DFT results

crystal; case; theory; result
Cu substituting for one Mo atom at a depth of 4.4 Å in Mo(110); -; rev-vdW-DF2; "signed vertical distance of Cu above the clean slab's top atoms -4.41 Å; shift of Cu from its lattice site 0.04 Å; minimum Cu–Mo interatomic distance 2.72 Å; QTAIM charge of Cu -0.33 e; largest shift in a host atom's position 0.07 Å"
Cu substituting for one Ni atom at a depth of 0.1 Å in Ni/Si-terminated NiSi(010); lattice constants ordered b < a < c; rev-vdW-DF2; "signed vertical distance of Cu above the clean slab's top atoms 0.06 Å; shift of Cu from its lattice site 0.15 Å; minimum Cu–Si interatomic distance 2.35 Å; minimum Cu–Ni interatomic distance 2.62 Å; QTAIM charge of Cu -0.09 e; largest shift in a host atom's position 0.21 Å"
Cu substituting for one Co atom at a depth of 3.8 Å in Co/Si-terminated CoSi2(110); -; rev-vdW-DF2; "signed vertical distance of Cu above the clean slab's top atoms -3.74 Å; shift of Cu from its lattice site 0.06 Å; minimum Cu–Si interatomic distance 2.40 Å; QTAIM charge of Cu -0.70 e; largest shift in a host atom's position 0.14 Å"
Ru/Si-terminated RuSi(110) (CsCl structure) with one Si atom at a depth of 4.2 Å replaced by Cu; -; rev-vdW-DF2; "signed vertical distance of Cu above the clean slab's top atoms -4.25 Å; shift of Cu from its lattice site 0.04 Å; minimum Cu–Ru interatomic distance 2.56 Å; minimum Cu–Si interatomic distance 2.85 Å; QTAIM charge of Cu 0.15 e; largest shift in a host atom's position 0.08 Å"
Cu in place of one Rh atom 4.5 Å below the stepped Rh(211) surface; -; rev-vdW-DF2; "signed vertical distance of Cu above the clean slab's top atoms -4.56 Å; shift of Cu from its lattice site 0.01 Å; minimum Cu–Rh interatomic distance 2.67 Å; QTAIM charge of Cu 0.21 e; largest shift in a host atom's position 0.02 Å"
Cu substituting for one Si atom in the top layer of the Co/Si-terminated CoSi(100) surface; -; rev-vdW-DF2; "signed vertical distance of Cu above the clean slab's top atoms 0.08 Å; shift of Cu from its lattice site 0.13 Å; minimum Cu–Co interatomic distance 2.45 Å; minimum Cu–Si interatomic distance 2.54 Å; QTAIM charge of Cu -0.02 e; largest shift in a host atom's position 0.12 Å"
Cu_Ti point defect 4.2 Å beneath the Al-terminated (110) surface of γ-TiAl; 4-atom cell indexing; rev-vdW-DF2; "signed vertical distance of Cu above the clean slab's top atoms -4.13 Å; shift of Cu from its lattice site 0.02 Å; minimum Cu–Ti interatomic distance 2.76 Å; minimum Cu–Al interatomic distance 2.80 Å; QTAIM charge of Cu -0.87 e; largest shift in a host atom's position 0.11 Å"
Cu in place of one Si atom 4.1 Å below the Si-terminated NbSi2(10-12) surface; -; rev-vdW-DF2; "signed vertical distance of Cu above the clean slab's top atoms -4.08 Å; shift of Cu from its lattice site 0.07 Å; minimum Cu–Si interatomic distance 2.48 Å; minimum Cu–Nb interatomic distance 2.67 Å; QTAIM charge of Cu -0.32 e; largest shift in a host atom's position 0.18 Å"
one copper atom incorporated on the iridium sublattice of IrSi at 0.6 Å below the silicon-terminated (011) face; lattice constants ordered b < a < c; rev-vdW-DF2; "signed vertical distance of Cu above the clean slab's top atoms -0.53 Å; shift of Cu from its lattice site 0.10 Å; minimum Cu–Si interatomic distance 2.40 Å; minimum Cu–Ir interatomic distance 2.74 Å; QTAIM charge of Cu 0.03 e; largest shift in a host atom's position 0.19 Å"
Al-terminated RuAl(100) slab with Cu substituted at one Al site 2.8 Å below the surface; -; rev-vdW-DF2; "signed vertical distance of Cu above the clean slab's top atoms -2.80 Å; shift of Cu from its lattice site 0.02 Å; minimum Cu–Ru interatomic distance 2.58 Å; minimum Cu–Al interatomic distance 2.77 Å; QTAIM charge of Cu 0.04 e; largest shift in a host atom's position 0.03 Å"
Cu in place of one Si atom in the top plane of the Si-terminated MnP-type RhSi(011) surface; lattice constants ordered b < a < c; rev-vdW-DF2; "signed vertical distance of Cu above the clean slab's top atoms 0.29 Å; shift of Cu from its lattice site 0.30 Å; minimum Cu–Si interatomic distance 2.48 Å; minimum Cu–Rh interatomic distance 2.54 Å; QTAIM charge of Cu 0.10 e; largest shift in a host atom's position 0.16 Å"
IrAl(110) slab with one Cu atom substituted at the Ir site 4.4 Å below its Al/Ir-terminated surface; -; rev-vdW-DF2; "signed vertical distance of Cu above the clean slab's top atoms -4.39 Å; shift of Cu from its lattice site 0.04 Å; minimum Cu–Al interatomic distance 2.59 Å; minimum Cu–Ir interatomic distance 2.94 Å; QTAIM charge of Cu -0.56 e; largest shift in a host atom's position 0.03 Å"
substitutional Cu at the W site 3.1 Å below the Si-terminated (112) surface of tetragonal WSi2; -; rev-vdW-DF2; "signed vertical distance of Cu above the clean slab's top atoms -3.36 Å; shift of Cu from its lattice site 0.22 Å; minimum Cu–Si interatomic distance 2.45 Å; QTAIM charge of Cu -0.10 e; largest shift in a host atom's position 0.32 Å"
Ni(100) (FM state) with Cu on one Ni site 5.2 Å deep; -; rev-vdW-DF2; "signed vertical distance of Cu above the clean slab's top atoms -5.18 Å; shift of Cu from its lattice site 0.01 Å; minimum Cu–Ni interatomic distance 2.48 Å; QTAIM charge of Cu 0.04 e; change in the slab's magnetic moment -0.9 μB; largest shift in a host atom's position 0.03 Å"
Cu in place of one W atom 4.6 Å below the W(100) surface; -; rev-vdW-DF2; "signed vertical distance of Cu above the clean slab's top atoms -4.67 Å; shift of Cu from its lattice site 0.03 Å; minimum Cu–W interatomic distance 2.73 Å; QTAIM charge of Cu -0.23 e; largest shift in a host atom's position 0.08 Å"
Co(0001) (FM state) with Cu on one Co site 4.0 Å deep; -; rev-vdW-DF2; "signed vertical distance of Cu above the clean slab's top atoms -3.94 Å; shift of Cu from its lattice site 0.02 Å; minimum Cu–Co interatomic distance 2.48 Å; QTAIM charge of Cu -0.08 e; change in the slab's magnetic moment -1.7 μB; largest shift in a host atom's position 0.03 Å"
Si-terminated TaSi2(10-12) slab with Cu substituted at one Si site 1.9 Å below the surface; -; rev-vdW-DF2; "signed vertical distance of Cu above the clean slab's top atoms -2.03 Å; shift of Cu from its lattice site 0.16 Å; minimum Cu–Si interatomic distance 2.43 Å; minimum Cu–Ta interatomic distance 2.63 Å; QTAIM charge of Cu -0.41 e; largest shift in a host atom's position 0.26 Å"
one copper atom incorporated on the nickel sublattice of NiSi2 at 0.7 Å below the silicon-terminated (111) face; -; rev-vdW-DF2; "signed vertical distance of Cu above the clean slab's top atoms -0.55 Å; shift of Cu from its lattice site 0.17 Å; minimum Cu–Si interatomic distance 2.38 Å; QTAIM charge of Cu -0.48 e; largest shift in a host atom's position 0.12 Å"